DFT results

α-cristobalite SiO2(101) slab bearing 4.9 single silanols (≡Si-OH) per square nanometer of surface, band of the Si-O stretch of O bonded to Hf and Si (mixed with the Hf-O stretch of O bonded to Hf and Si; one mode per cell) at the reacting site before the step O-HfCl3* + MeOH → O-HfCl2(OMe)* + HCl (earlier: HfCl4 binds at O-H and loses Cl as HCl), 1.6 nm² cell; r2SCAN+rVV10; d_avg of the bonds involved in the stretching mode 1.620 angstrom; Cartesian interatomic force constant along the bond 23.5 eV/Å²; relative contribution of the named vibration to the band 54 %
Co(CO)/CoAl(110) adsorption system (Al/Co-terminated, 6.6 Al(CH3)/nm² preadsorbed), 0.91 nm² cell; rev-vdW-DF2; shortest Co–Al bond length between adsorbate and surface 2.39 angstrom; d_min(Co_ads-Co_surf) 2.68 angstrom; Co-C bond length of the adsorbed species 1.72 angstrom; C-O bond length of the adsorbed species 1.17 angstrom
adsorbed NH3 reacting with adsorbed O to give adsorbed NH2 plus adsorbed OH on the ZrSi2(021) surface (axes c < a < b) terminated by Si; harmonic transition-state theory on optB88-vdW//rev-vdW-DF2 (remark: the same calculation in rev-vdW-DF2 missed its lab check on barriers); log10 of the forward rate constant in site⁻¹ s⁻¹ at 200 °C and unit coverages 6.5; log10 of the forward rate constant in site⁻¹ s⁻¹ at 300 °C and unit coverages 7.5; log10 of the forward rate constant in site⁻¹ s⁻¹ at 400 °C and unit coverages 8.2; log10 of the site-normalized backward rate constant in s⁻¹ at unit coverages, 300 °C 4.3
beta-gallium oxide (space group C2/m, no. 12), pair made of Mg replacing Ga and Zn replacing Ga (MgGa–ZnGa), charge 0, spin 1, on the Ga site with 4 O at a mean 1.84 Å and the Ga site with 6 O at a mean 2.00 Å, about C1 symmetry, nucleus: Zn with 4 O at 1.86 to 2.01 Å, part of the defect, 1.98 Å from the atom with the most spin; HSE06 (remark: the ground state is unsure; the isotropic part lacks core polarization); a_iso(⁶⁷Zn) -13.5 MHz; b(⁶⁷Zn) (hyperfine convention A∥ = a + 2b) 0.72 MHz
reaction Ni(tmeda)Cl2* → Ni(CH3N(CH3)CH2CHN(CH3)CH3)Cl2* + H* on Al/Ni-terminated NiAl(110) precovered with 5.5 C2H5 per nm², 1.64 nm² cell, tmeda: tetramethylethylenediamine; RPBE//rev-vdW-DF2 (remark: the layer has a lower arrangement that the search missed; the layer rearranges into a higher form than its reference, and a lower one may exist; the search may have missed a lower arrangement of the layer; the barrier may be too low, as DFT didn't follow the whole path; only an estimate, as no saddle converged; may be bound too weakly, as this method favours another spin; the reactant is unbound in this method, so this means little); forward activation barrier from the adsorbed reactant 2.62 eV
orthorhombic yttrium monosilicide (space group Cmcm, no. 63), random distribution of Y on the Si sublattice, 6.2 per 100 lattice sites, or 12% of the Si sites; LDA on PBEsol geometries; Fermi-level DOS per atom 0.69 states/(eV atom)
bare TiN(100), Si atom (in C4H12NSi; bonded to 2 H and N, and to N of the surface) of the adsorbed product of the step SiH2(NEt2)2 → SiH2(NEt2)* + NEt2*, coverage 0.86 per nm²; PBEsol ΔSCF on r2SCAN+rVV10 geometries (remark: not checked against measurements; the program warned about the relaxation's electronic state; the product may have lower forms; the hole is probably overscreened in this small cell); core-level Si 2p3/2 binding-energy shift (relative to Si bonded to 2 H and 2 N in gaseous SiH2(NEt2)2, after adding the adsorbate-free surface's work function) -1.32 eV
amorphous In-Ga-Zn oxide (In:Ga:Zn = 2:1:3), O atom (bonded to 1 In and 3 Zn; 2.45 Å from the defect) at an O vacancy with one H 3.7 Å away (charge +1; as H on metal; the missing O was bonded to 3 In and 2 Zn; the metals nearest to the vacant site are Zn at 2.2 Å, In at 2.2 Å, In at 2.3 Å, In at 2.5 Å and Zn at 2.5 Å); r2SCAN (remark: not checked against measurements; a learned potential made the glass; without the cell's charged background, about 0.2 eV higher per unit of positive charge; with the core hole its sign may differ); initial-state contribution to the O 1s binding energy shift from the average over O atoms in the defect-free film -0.33 eV; defect-induced initial-state shift in the O 1s binding energy of the same atom 0.28 eV
amorphous oxide with a metal composition of In:Ga:Zn = 1:3:2, Ga atom (bonded to 5 O; 2.91 Å from the defect) at interstitial H (charge -1; as a hydroxyl; nearest metals Zn at 2.7 Å, Ga at 2.7 Å, Ga at 2.9 Å, In at 2.9 Å and Ga at 3.2 Å); r2SCAN (remark: not checked against measurements; a learned potential made the glass; metals trap two of the electrons, and in HSE06 such forms are almost never as stable as charge +1; without the cell's charged background, about 0.2 eV higher per unit of positive charge; with the core hole its sign may differ); initial-state contribution to the Ga 1s binding energy shift from the average over Ga atoms in the defect-free film 0.38 eV; defect-induced initial-state shift in the Ga 1s binding energy of the same atom 0.20 eV
amorphous oxide with a metal composition of In:Ga:Zn = 3:1:2, O atom (neighbours Zn at 1.91 Å (which has 4 O), In at 2.04 Å (5 O), In at 2.11 Å (5 O)), defect-free, quenched sample 5, 1 eV broadening, energy scale calibrated to ZnO's measured peak; r2SCAN with a full core hole (remark: not checked against measurements; a learned potential made the glass); peak absorption cross section at the oxygen K edge (1st peak out of 3) 0.93 Mb; absolute height of the 2nd of 3 peaks in the oxygen K-edge absorption spectrum 0.84 Mb; absolute height of the 3rd of 3 oxygen K-edge absorption peaks 0.59 Mb
the reaction Rh(MeCp)(chd)(g) + 12 HCOOH(g) → Rh(s) + C6H6(g) + 18 CO(g) + 21/2 H2(g) + 6 H2O(g), chd: 1,3-cyclohexadiene; ωB97M(2) with measured sublimation enthalpies (remark: the same calculation in ωB97M-V missed its lab check); reaction enthalpy at 298 K 10.80 eV
cubic BAs (space group F-43m), C on As's site next to C on As's site, charge 0, Cs symmetry, atom: the defect's C with the longer distance to its nearest B, with 3 B as neighbours; r2SCAN (remark: the structure may be metastable in r2SCAN; a nearby empty level may soften the modes too much; further local modes may be missing); single-atom spring constant k_max along the stiffest direction with all other atoms clamped 23.8 eV/Å²; on-site force constant along the intermediate principal axis (all other atoms fixed) 23.2 eV/Å²; on-site force constant along the softest direction (all other atoms fixed) 12.8 eV/Å²